First-principles data

crystal & symmetry & system & method & result \\
\hline
orthorhombic Mg₃Hf₂TiIr₃Ga₃ & Imm2 & under biaxial strain of +3.6% in the (001) plane, other dimensions fixed & PET-OMAD-S (machine-learned potential) & E_strain 35.00 meV atom⁻¹; mean in-plane stress (negative in compression) 9.193 GPa \\
C49 HfGe₂ & - & uniaxial strain ∥ [001]: +2%, transverse dimensions constant & MACE-MPA-0 (machine-learned potential) & E_strain 4.821 meV atom⁻¹; applied uniaxial stress (σ > 0 for tension) 4.242 GPa \\
MgZnHgO3 & P2/m & +2% uniaxial strain along [001], other dimensions held & DFT-PBEsol & E_strain 5.065 meV atom⁻¹; applied uniaxial stress (σ > 0 for tension) 6.761 GPa \\
h-BN & P6₃/mmc & applied [112̄0]–[11̄00] shear of +3% & rVV10 & E_strain 8.623 meV atom⁻¹; shearing stress 10.17 GPa \\
trigonal ordered Zn₀.₅Hg₀.₅Te & P3m1 & (112̄0) plane strained biaxially by -1.5% & r2SCAN+SOC & E_strain 3.406 meV atom⁻¹; mean in-plane stress (negative in compression) -1.132 GPa \\
monoclinic CdHgSTe & Cm & applied [010]–[001] shear of +3.6% & optB88-vdW & E_strain 1.610 meV atom⁻¹; shearing stress 0.435 GPa \\
CuAlCOCl4 & P-1 & +1% uniaxial strain along [100] & PET-OMat-S+D3(BJ) (machine-learned potential) & E_strain 0.008 meV atom⁻¹; applied uniaxial stress (σ > 0 for tension) 0.020 GPa \\
monoclinic Cs₂ScAlTe₄ & C2 & under biaxial strain of +3% in the (001) plane, other dimensions fixed & DFT-PBEsol & E_strain 5.269 meV atom⁻¹; mean in-plane stress (negative in compression) 0.617 GPa \\
cubic CuZn₃Te₄ & P4̄3m & (110) plane strained biaxially by +1% & MACE-MPA-0 (machine-learned potential) & E_strain 1.240 meV atom⁻¹; mean in-plane stress (negative in compression) 0.681 GPa \\
rhombohedral Cd₃Zn₄Se₇ & R3m & (0001) plane strained biaxially by -2% & r2SCAN+D4 & E_strain 6.695 meV atom⁻¹; mean in-plane stress (negative in compression) -2.196 GPa \\
rhombohedral YGaCO & R3̄m & -1.5% uniaxial deformation along [11̄00] & DFT-r2SCAN & E_strain 2.651 meV atom⁻¹; applied uniaxial stress (σ > 0 for tension) -4.170 GPa \\
B2 RuAl & Pm3̄m & under biaxial strain of +1% in the (110) plane, other dimensions fixed & PET-MAD-S 1.6 (machine-learned potential) & E_strain 3.774 meV atom⁻¹; mean in-plane stress (negative in compression) 4.452 GPa \\
orthorhombic ScInZnSe₃ & Cmcm & (010) plane strained biaxially by +2% & DFT-r2SCAN & E_strain 5.187 meV atom⁻¹; mean in-plane stress (negative in compression) 1.626 GPa \\
tetragonal NaLiSrSiO₄ & I4̄ & (001) plane strained biaxially by -3% & AM05 & E_strain 9.884 meV atom⁻¹; mean in-plane stress (negative in compression) -4.345 GPa \\
tetragonal Ta₂Co & I4/mcm & (001) plane strained biaxially by -3% & PET-OMAD-S (machine-learned potential) & E_strain 31.11 meV atom⁻¹; mean in-plane stress (negative in compression) -11.74 GPa \\
Au2HgSiS3Te & Cm & +0.75% biaxial strain in the (001) plane & B3PW91 & E_strain 0.248 meV atom⁻¹; mean in-plane stress (negative in compression) 0.280 GPa \\